Simulation summary

*MoO₂Br₂ → *MoOBr₂ + *O on NH*-precovered Mo(110), 7.1 NH* nm⁻², surface cell area 1.12 nm²; optB88-vdW//rev-vdW-DF2 (remark: the same calculation in rev-vdW-DF2 missed its lab check on clean surfaces' barriers; the layer has a lower arrangement that the search missed; the layer rearranges into a higher form than its reference, and a lower one may exist; the search may have missed a lower arrangement of the layer); transition-state energy referenced to the vapour-phase reactant: -4.30 eV; E_TS(covered) − E_TS(clean), both relative to the gas phase: 0.72 eV